Calculated properties

Compound	Space group	Theory	Remark	Mixing enthalpy with respect to Pm-3m Pd3Sn and Pm-3m Pd3Al [meV/atom]
Pd9Al2Sn	P-3m1, trigonal	HSE	doubtful: the cell and its end members may not have kept one structure	9.995